We ran r2SCAN's bands fitted to HSE06's (with spin-orbit coupling) on TlBiS<sub>4</sub> (space group Ibca) (temperature: 900, bands: hse06, doping: 19) and found that its band gap E<sub>g</sub> used in the calculation (HSE06 including spin–orbit interaction, overlap counted as negative) is 0.51 eV.